DFT results

r2SCAN+rVV10 predicts that C15H13N3 [P-1, no. 2] has a single-crystal elastic constant C24 of -2.6 GPa, a single-crystal elastic constant C25 of 2.3 GPa, a single-crystal elastic constant C26 of -1.5 GPa, a single-crystal elastic constant C34 of -2.6 GPa, a single-crystal elastic constant C35 of -0.3 GPa and a single-crystal elastic constant C36 of 0.7 GPa. r2SCAN predicts that Co1 Fe4 Ge2 [R-3m, no. 166] has a single-crystal elastic constant C11 of 247 GPa, a single-crystal elastic constant C12 of 101 GPa, a single-crystal elastic constant C13 of 88.5 GPa, a single-crystal elastic constant C33 of 219 GPa, a single-crystal elastic constant C44 of 58.4 GPa and a single-crystal elastic constant C14 of 19.9 GPa. r2SCAN+rVV10 gives C8H7NO6 [P2_1/m, no. 11] a single-crystal elastic constant C46 of 1.2 GPa. r2SCAN predicts that Fe1 Si1 V1 [Pnma, no. 62] has a single-crystal elastic constant C11 of 289 GPa, a single-crystal elastic constant C12 of 173 GPa, a single-crystal elastic constant C13 of 78.9 GPa, a single-crystal elastic constant C22 of 212 GPa, a single-crystal elastic constant C23 of 122 GPa and a single-crystal elastic constant C33 of 300 GPa. r2SCAN predicts that Y2RhPt3Si4 [P-4m2] has a single-crystal elastic constant C11 of 250 GPa, a single-crystal elastic constant C12 of 109 GPa, a single-crystal elastic constant C13 of 148 GPa, a single-crystal elastic constant C33 of 244 GPa, a single-crystal elastic constant C44 of 77.9 GPa and a single-crystal elastic constant C66 of 63.3 GPa. r2SCAN gives ordered Ba2.5Sr0.5Ga2 [C2/m, no. 12] a single-crystal elastic constant C11 of 13.4 GPa, a single-crystal elastic constant C12 of 8.0 GPa, a single-crystal elastic constant C13 of 7.5 GPa, a single-crystal elastic constant C22 of 45.7 GPa, a single-crystal elastic constant C23 of 2.9 GPa and a single-crystal elastic constant C33 of 28.2 GPa. r2SCAN gives Cr1 Mo3 V6 [P2_1/m, no. 11] a single-crystal elastic constant C11 of 220 GPa, a single-crystal elastic constant C12 of 130 GPa, a single-crystal elastic constant C13 of 138 GPa, a single-crystal elastic constant C22 of 248 GPa, a single-crystal elastic constant C23 of 143 GPa and a single-crystal elastic constant C33 of 207 GPa. r2SCAN+U predicts that Mn3Cr2Ti(PO4)6 [P1] has a single-crystal elastic constant C11 of 198 GPa, a single-crystal elastic constant C12 of 106 GPa, a single-crystal elastic constant C13 of 93.7 GPa, a single-crystal elastic constant C22 of 210 GPa, a single-crystal elastic constant C23 of 122 GPa and a single-crystal elastic constant C33 of 224 GPa. r2SCAN predicts that Ba3 Pd2 Zn4 [C2/m, no. 12] has a single-crystal elastic constant C44 of 10.0 GPa, a single-crystal elastic constant C55 of 12.6 GPa, a single-crystal elastic constant C66 of 11.3 GPa, a single-crystal elastic constant C15 of -2.8 GPa, a single-crystal elastic constant C25 of -7.8 GPa and a single-crystal elastic constant C35 of -2.4 GPa. r2SCAN+U+rVV10 gives C4H4Mn3O10P2 [P-1, no. 2] a single-crystal elastic constant C45 of 0.3 GPa, a single-crystal elastic constant C46 of 6.5 GPa and a single-crystal elastic constant C56 of -5.4 GPa. r2SCAN+rVV10 gives Cs1 Eu1 S4 Si1 [P2_12_12_1, no. 19] a single-crystal elastic constant C11 of 44.7 GPa, a single-crystal elastic constant C12 of 12.3 GPa, a single-crystal elastic constant C13 of 11.3 GPa, a single-crystal elastic constant C22 of 56.8 GPa, a single-crystal elastic constant C23 of 11.2 GPa and a single-crystal elastic constant C33 of 45.4 GPa. r2SCAN predicts that Cu1 Y3 Zn3 [C2/m, no. 12] has a single-crystal elastic constant C11 of 94.4 GPa, a single-crystal elastic constant C12 of 59.6 GPa, a single-crystal elastic constant C13 of 45.2 GPa, a single-crystal elastic constant C22 of 108 GPa, a single-crystal elastic constant C23 of 50.3 GPa and a single-crystal elastic constant C33 of 117 GPa.